Relaxed structures from a DFT study of the etch step (*Ge)(*GeH)(*Si)Si(OH) + HCl(g) → (*Ge)(*Si)SiCl(OH) + *GeH2 (HCl breaking the Si-Ge dimer bond) on Si0.5Ge0.5(100), with OH on each dimer's Si and H on its Ge, on alternate sides of the row

They can include metastable forms, forms that only their symmetry keeps from distorting, and reference structures, such as a clean host or a free molecule. Many lattices were held, and may come from another functional. Learned potentials proposed many of the starting structures, and made any amorphous part.

A slab (1 Cl, 28 Ge, 25 H, 4 O and 28 Si atoms), relaxed in r2SCAN+rVV10 with the first 32 atoms held:
86
Lattice="11.0667 0 0 0 11.0667 0 0 0 27.5" pbc="T T F"
H 3.598 0.842 6.015
H 9.121 0.841 6.005
H 4.704 1.916 6.021
H 10.257 1.954 6.036
H 0.807 3.582 6.037
H 6.372 3.599 6.017
H 1.93 4.685 6.029
H 7.483 4.721 6.046
H 9.133 6.326 6.044
H 3.584 6.371 6
H 4.724 7.489 6.036
H 10.237 7.505 6.044
H 0.831 9.102 6.049
H 6.342 9.119 6.042
H 1.928 10.234 6.017
H 7.467 10.225 6.018
Ge 2.767 0 6.959
Ge 8.3 0 6.959
Si 0 2.767 6.959
Ge 5.533 2.767 6.959
Ge 2.767 5.533 6.959
Si 8.3 5.533 6.959
Si 0 8.3 6.959
Si 5.533 8.3 6.959
Si 1.383 1.383 8.343
Ge 6.917 1.383 8.343
Si 4.15 4.15 8.343
Ge 9.683 4.15 8.343
Si 1.383 6.917 8.343
Si 6.917 6.917 8.343
Ge 4.15 9.683 8.343
Ge 9.683 9.683 8.343
Si 2.723 2.809 9.672
Si 0.05 5.517 9.705
Ge 5.535 5.532 9.726
Ge 2.754 8.277 9.745
Si 8.253 8.304 9.689
Si 5.548 11.049 9.718
Ge 0.002 0.041 9.765
Ge 8.332 2.739 9.791
Ge 4.112 1.385 10.991
Ge 9.661 6.906 10.995
Si 1.368 4.129 11.127
Si 6.933 4.159 11.073
Si 1.399 9.696 11.07
Si 9.713 1.393 11.23
Ge 4.166 6.92 11.227
Ge 6.905 9.669 11.176
Ge 5.533 2.768 12.385
Si 8.279 5.539 12.369
Ge 11.047 8.328 12.389
Si 2.775 11.044 12.369
Si 0.039 2.761 12.56
Ge 2.728 5.493 12.613
Ge 8.335 11.062 12.647
Si 5.537 8.308 12.652
Si 1.443 1.284 13.8
Ge 9.647 4.224 13.848
Si 6.989 6.845 13.854
Ge 1.296 6.98 13.941
Si 9.765 9.616 13.941
Si 4.089 9.767 13.863
Ge 6.822 1.422 13.961
Ge 4.205 4.076 13.962
Ge 3.229 2.168 15.14
Si 6.072 5.058 15.098
Ge 8.813 7.764 15.139
Ge 2.254 8.887 15.135
Si 0.488 10.615 15.092
Si 4.982 0.446 15.157
Ge 7.796 3.313 15.156
Si 10.544 6.015 15.15
O 0.028 0.005 16.618
H 2.752 2.508 16.572
H 8.19 3.007 16.61
H 8.374 8.116 16.583
H 2.648 8.539 16.591
O 5.627 5.45 16.683
O 10.887 5.452 16.671
O 5.323 11.006 16.693
H 0.616 0.607 17.086
H 6.148 6.14 17.111
H 5.531 0.653 17.312
H 0.311 6.036 17.257
H 5.443 4.063 17.671
Cl 5.327 2.963 18.396

A slab (1 Cl, 28 Ge, 25 H, 4 O and 28 Si atoms), relaxed in r2SCAN+rVV10 with the first 32 atoms held:
86
Lattice="11.0667 0 0 0 11.0667 0 0 0 27.5" pbc="T T F"
H 3.598 0.842 6.015
H 9.121 0.841 6.005
H 4.704 1.916 6.021
H 10.257 1.954 6.036
H 0.807 3.582 6.037
H 6.372 3.599 6.017
H 1.93 4.685 6.029
H 7.483 4.721 6.046
H 9.133 6.326 6.044
H 3.584 6.371 6
H 4.724 7.489 6.036
H 10.237 7.505 6.044
H 0.831 9.102 6.049
H 6.342 9.119 6.042
H 1.928 10.234 6.017
H 7.467 10.225 6.018
Ge 2.767 0 6.959
Ge 8.3 0 6.959
Si 0 2.767 6.959
Ge 5.533 2.767 6.959
Ge 2.767 5.533 6.959
Si 8.3 5.533 6.959
Si 0 8.3 6.959
Si 5.533 8.3 6.959
Si 1.383 1.383 8.343
Ge 6.917 1.383 8.343
Si 4.15 4.15 8.343
Ge 9.683 4.15 8.343
Si 1.383 6.917 8.343
Si 6.917 6.917 8.343
Ge 4.15 9.683 8.343
Ge 9.683 9.683 8.343
Si 2.722 2.809 9.671
Si 0.05 5.517 9.705
Ge 5.537 5.532 9.727
Ge 2.755 8.278 9.746
Si 8.253 8.303 9.689
Si 5.547 11.048 9.719
Ge 0.003 0.041 9.766
Ge 8.333 2.739 9.79
Ge 4.11 1.385 10.99
Ge 9.661 6.905 10.995
Si 1.366 4.13 11.128
Si 6.935 4.16 11.072
Si 1.4 9.697 11.07
Si 9.714 1.394 11.23
Ge 4.164 6.919 11.228
Ge 6.903 9.666 11.176
Ge 5.533 2.769 12.38
Si 8.277 5.542 12.373
Ge 11.048 8.327 12.386
Si 2.773 11.048 12.373
Si 0.038 2.763 12.563
Ge 2.725 5.493 12.614
Ge 8.336 11.059 12.642
Si 5.536 8.304 12.655
Si 1.442 1.288 13.808
Ge 9.646 4.227 13.851
Si 6.986 6.843 13.864
Ge 1.287 6.976 13.945
Si 9.762 9.612 13.934
Si 4.088 9.768 13.863
Ge 6.819 1.416 13.952
Ge 4.209 4.081 13.959
Ge 3.236 2.174 15.142
Si 6.092 5.038 15.107
Ge 8.802 7.776 15.145
Ge 2.247 8.889 15.131
Si 0.476 10.616 15.088
Si 4.982 0.446 15.156
Ge 7.805 3.292 15.156
Si 10.528 6.024 15.159
H 2.774 2.518 16.579
H 8.202 2.983 16.607
H 8.374 8.141 16.584
H 2.644 8.538 16.589
O 11.064 11.062 16.612
O 5.789 5.371 16.737
O 10.868 5.462 16.681
O 5.33 11.008 16.691
H 5.172 6.085 16.933
H 0.564 0.615 17.082
H 5.547 0.654 17.308
H 0.036 6.114 17.348
H 5.616 4 17.715
Cl 5.485 2.907 18.452

A slab (1 Cl, 28 Ge, 25 H, 4 O and 28 Si atoms), relaxed in r2SCAN+rVV10 with the first 32 atoms held:
86
Lattice="11.0667 0 0 0 11.0667 0 0 0 27.5" pbc="T T F"
H 3.598 0.842 6.015
H 9.121 0.841 6.005
H 4.704 1.916 6.021
H 10.257 1.954 6.036
H 0.807 3.582 6.037
H 6.372 3.599 6.017
H 1.93 4.685 6.029
H 7.483 4.721 6.046
H 9.133 6.326 6.044
H 3.584 6.371 6
H 4.724 7.489 6.036
H 10.237 7.505 6.044
H 0.831 9.102 6.049
H 6.342 9.119 6.042
H 1.928 10.234 6.017
H 7.467 10.225 6.018
Ge 2.767 0 6.959
Ge 8.3 0 6.959
Si 0 2.767 6.959
Ge 5.533 2.767 6.959
Ge 2.767 5.533 6.959
Si 8.3 5.533 6.959
Si 0 8.3 6.959
Si 5.533 8.3 6.959
Si 1.383 1.383 8.343
Ge 6.917 1.383 8.343
Si 4.15 4.15 8.343
Ge 9.683 4.15 8.343
Si 1.383 6.917 8.343
Si 6.917 6.917 8.343
Ge 4.15 9.683 8.343
Ge 9.683 9.683 8.343
Si 5.54 -0.001 9.715
Si 2.743 2.803 9.675
Si 0.037 5.521 9.705
Ge 5.531 5.534 9.728
Ge 2.752 8.281 9.745
Si 8.264 8.278 9.688
Ge 11.066 0.045 9.765
Ge 8.336 2.738 9.793
Ge 4.144 1.414 11.038
Ge 9.641 6.873 11.04
Si 1.372 4.134 11.091
Si 6.935 4.163 11.07
Si 1.396 9.702 11.067
Ge 6.902 9.662 11.117
Si 9.718 1.399 11.238
Ge 4.155 6.918 11.229
Si 2.763 0.004 12.368
Si 8.234 5.502 12.437
Ge 11.042 8.326 12.383
Si 0.068 2.788 12.541
Ge 5.578 2.819 12.456
Ge 2.697 5.487 12.599
Si 5.538 8.339 12.607
Ge 8.316 11.023 12.593
Si 1.443 1.305 13.819
Si 6.966 6.904 13.849
Si 4.07 9.77 13.83
Ge 9.678 4.213 13.875
Ge 1.28 6.981 13.943
Si 9.761 9.627 13.917
Ge 6.843 1.367 13.958
Ge 4.168 4.094 13.976
Si 4.978 0.42 15.141
Ge 8.797 7.799 15.14
Ge 2.239 8.894 15.116
Si 0.498 10.605 15.08
Ge 3.243 2.168 15.171
Ge 8.584 2.502 15.222
Si 5.456 5.698 15.19
Si 10.525 6.038 15.174
H 9.677 1.404 15.263
O 4.323 6.712 15.829
H 4.63 7.432 16.393
H 2.816 2.498 16.619
H 8.363 8.169 16.577
H 2.589 8.625 16.597
H 8.321 2.831 16.691
O 10.871 5.484 16.695
O 0.243 10.94 16.687
O 5.323 10.885 16.651
Cl 6.463 4.875 16.812
H 10.671 0.573 16.866
H 5.599 0.452 17.32
H 0.269 6.085 17.286

A slab (1 Cl, 28 Ge, 25 H, 4 O and 28 Si atoms), relaxed in r2SCAN+rVV10 with the first 32 atoms held:
86
Lattice="11.0667 0 0 0 11.0667 0 0 0 27.5" pbc="T T F"
H 3.598 0.842 6.015
H 9.121 0.841 6.005
H 4.704 1.916 6.021
H 10.257 1.954 6.036
H 0.807 3.582 6.037
H 6.372 3.599 6.017
H 1.93 4.685 6.029
H 7.483 4.721 6.046
H 9.133 6.326 6.044
H 3.584 6.371 6
H 4.724 7.489 6.036
H 10.237 7.505 6.044
H 0.831 9.102 6.049
H 6.342 9.119 6.042
H 1.928 10.234 6.017
H 7.467 10.225 6.018
Ge 2.767 0 6.959
Ge 8.3 0 6.959
Si 0 2.767 6.959
Ge 5.533 2.767 6.959
Ge 2.767 5.533 6.959
Si 8.3 5.533 6.959
Si 0 8.3 6.959
Si 5.533 8.3 6.959
Si 1.383 1.383 8.343
Ge 6.917 1.383 8.343
Si 4.15 4.15 8.343
Ge 9.683 4.15 8.343
Si 1.383 6.917 8.343
Si 6.917 6.917 8.343
Ge 4.15 9.683 8.343
Ge 9.683 9.683 8.343
Si 2.72 2.811 9.673
Si 0.051 5.516 9.704
Ge 5.538 5.528 9.724
Ge 2.756 8.276 9.747
Si 8.255 8.303 9.689
Si 5.547 11.05 9.718
Ge 0.003 0.041 9.765
Ge 8.334 2.737 9.792
Ge 4.109 1.386 10.99
Ge 9.664 6.903 10.994
Si 1.363 4.128 11.132
Si 6.937 4.159 11.073
Si 1.399 9.697 11.07
Si 9.721 1.395 11.233
Ge 4.166 6.913 11.225
Ge 6.904 9.669 11.171
Ge 5.533 2.769 12.382
Si 8.284 5.538 12.37
Ge 11.053 8.322 12.387
Si 2.77 11.05 12.37
Si 0.039 2.762 12.577
Ge 2.721 5.493 12.616
Si 5.536 8.307 12.642
Ge 8.342 11.059 12.641
Si 1.445 1.282 13.821
Si 6.984 6.843 13.843
Si 4.09 9.768 13.847
Ge 9.65 4.237 13.866
Si 9.767 9.607 13.934
Ge 6.833 1.426 13.954
Ge 4.197 4.068 13.96
Ge 1.3 6.985 13.953
Si 4.993 0.448 15.142
Si 6.053 5.066 15.092
Ge 8.8 7.763 15.137
Ge 2.268 8.891 15.141
Si 0.485 10.601 15.095
Ge 3.245 2.158 15.16
Ge 7.785 3.325 15.163
Si 10.549 6.037 15.178
H 2.818 2.49 16.609
H 8.161 3.01 16.623
O 5.55 5.51 16.642
H 8.352 8.135 16.574
H 2.671 8.553 16.594
O 11.053 11.037 16.615
O 5.298 0.07 16.728
O 10.873 5.616 16.736
H 6.061 10.581 16.911
H 0.739 5.565 16.993
H 0.616 0.443 17.167
H 6.224 5.836 17.249
H 4.004 5.508 17.308
Cl 2.858 5.516 17.971

A slab (1 Cl, 28 Ge, 25 H, 4 O and 28 Si atoms), relaxed in r2SCAN+rVV10 with the first 32 atoms held:
86
Lattice="11.0667 0 0 0 11.0667 0 0 0 27.5" pbc="T T F"
H 3.598 0.842 6.015
H 9.121 0.841 6.005
H 4.704 1.916 6.021
H 10.257 1.954 6.036
H 0.807 3.582 6.037
H 6.372 3.599 6.017
H 1.93 4.685 6.029
H 7.483 4.721 6.046
H 9.133 6.326 6.044
H 3.584 6.371 6
H 4.724 7.489 6.036
H 10.237 7.505 6.044
H 0.831 9.102 6.049
H 6.342 9.119 6.042
H 1.928 10.234 6.017
H 7.467 10.225 6.018
Ge 2.767 0 6.959
Ge 8.3 0 6.959
Si 0 2.767 6.959
Ge 5.533 2.767 6.959
Ge 2.767 5.533 6.959
Si 8.3 5.533 6.959
Si 0 8.3 6.959
Si 5.533 8.3 6.959
Si 1.383 1.383 8.343
Ge 6.917 1.383 8.343
Si 4.15 4.15 8.343
Ge 9.683 4.15 8.343
Si 1.383 6.917 8.343
Si 6.917 6.917 8.343
Ge 4.15 9.683 8.343
Ge 9.683 9.683 8.343
Si 2.722 2.809 9.671
Si 0.05 5.517 9.705
Ge 5.536 5.531 9.726
Ge 2.756 8.277 9.745
Si 8.255 8.302 9.689
Si 5.548 11.047 9.719
Ge 0.003 0.041 9.766
Ge 8.332 2.74 9.791
Ge 4.111 1.385 10.991
Ge 9.661 6.904 10.997
Si 1.367 4.129 11.128
Si 6.934 4.16 11.073
Si 1.401 9.696 11.07
Si 9.714 1.394 11.23
Ge 4.165 6.919 11.227
Ge 6.905 9.664 11.175
Ge 5.533 2.769 12.382
Si 8.277 5.541 12.373
Ge 11.051 8.325 12.387
Si 2.774 11.047 12.372
Si 0.039 2.762 12.563
Ge 2.726 5.493 12.614
Ge 8.338 11.057 12.642
Si 5.537 8.303 12.654
Si 1.447 1.289 13.809
Ge 9.649 4.226 13.851
Si 6.987 6.843 13.865
Ge 1.291 6.976 13.947
Si 9.767 9.613 13.933
Si 4.089 9.767 13.861
Ge 6.822 1.415 13.951
Ge 4.212 4.082 13.962
Ge 3.24 2.175 15.144
Si 6.098 5.036 15.111
Ge 8.803 7.778 15.143
Ge 2.252 8.888 15.132
Si 0.483 10.616 15.088
Si 4.984 0.444 15.154
Ge 7.809 3.288 15.156
Si 10.527 6.026 15.159
H 2.778 2.514 16.582
H 8.204 2.984 16.61
H 8.375 8.143 16.582
H 2.65 8.543 16.591
O 0.009 11.061 16.614
O 5.805 5.362 16.743
O 10.86 5.471 16.684
O 5.328 10.999 16.687
H 5.22 6.098 16.953
H 0.578 0.612 17.084
H 5.544 0.642 17.308
H 11.029 6.128 17.366
H 5.615 3.973 17.723
Cl 5.482 2.876 18.448

A slab (1 Cl, 28 Ge, 25 H, 4 O and 28 Si atoms), relaxed in r2SCAN+rVV10 with the first 32 atoms held:
86
Lattice="11.0667 0 0 0 11.0667 0 0 0 27.5" pbc="T T F"
H 3.598 0.842 6.015
H 9.121 0.841 6.005
H 4.704 1.916 6.021
H 10.257 1.954 6.036
H 0.807 3.582 6.037
H 6.372 3.599 6.017
H 1.93 4.685 6.029
H 7.483 4.721 6.046
H 9.133 6.326 6.044
H 3.584 6.371 6
H 4.724 7.489 6.036
H 10.237 7.505 6.044
H 0.831 9.102 6.049
H 6.342 9.119 6.042
H 1.928 10.234 6.017
H 7.467 10.225 6.018
Ge 2.767 0 6.959
Ge 8.3 0 6.959
Si 0 2.767 6.959
Ge 5.533 2.767 6.959
Ge 2.767 5.533 6.959
Si 8.3 5.533 6.959
Si 0 8.3 6.959
Si 5.533 8.3 6.959
Si 1.383 1.383 8.343
Ge 6.917 1.383 8.343
Si 4.15 4.15 8.343
Ge 9.683 4.15 8.343
Si 1.383 6.917 8.343
Si 6.917 6.917 8.343
Ge 4.15 9.683 8.343
Ge 9.683 9.683 8.343
Si 2.723 2.809 9.672
Si 0.051 5.517 9.704
Ge 5.536 5.531 9.726
Ge 2.754 8.278 9.746
Si 8.254 8.304 9.689
Si 5.546 11.05 9.718
Ge 0.003 0.041 9.766
Ge 8.332 2.739 9.791
Ge 4.111 1.385 10.993
Ge 9.663 6.906 10.994
Si 1.369 4.131 11.128
Si 6.934 4.159 11.072
Si 1.4 9.696 11.072
Si 9.715 1.394 11.23
Ge 4.166 6.92 11.227
Ge 6.903 9.668 11.173
Ge 5.533 2.769 12.383
Si 8.282 5.54 12.367
Ge 11.049 8.326 12.389
Si 2.775 11.046 12.374
Si 0.042 2.761 12.561
Ge 2.727 5.495 12.615
Ge 8.335 11.06 12.643
Si 5.536 8.308 12.652
Si 1.444 1.286 13.807
Ge 9.649 4.224 13.846
Si 6.988 6.844 13.851
Ge 1.295 6.98 13.948
Si 9.763 9.614 13.935
Si 4.089 9.767 13.866
Ge 6.824 1.42 13.955
Ge 4.205 4.076 13.962
Ge 3.236 2.168 15.145
Ge 7.799 3.309 15.148
Si 6.077 5.055 15.094
Ge 8.807 7.767 15.136
Ge 2.252 8.891 15.141
Si 0.481 10.615 15.089
Si 4.986 0.446 15.156
Si 10.537 6.017 15.151
H 2.769 2.508 16.581
H 8.201 3.003 16.6
H 8.37 8.117 16.581
H 2.643 8.548 16.599
O 0.003 11.062 16.614
O 5.64 5.447 16.682
O 10.865 5.462 16.679
O 5.333 11.008 16.692
H 0.566 0.623 17.079
H 6.173 6.127 17.111
H 5.544 0.656 17.308
H 0.237 6.07 17.281
H 5.522 4.065 17.654
Cl 5.442 2.965 18.389
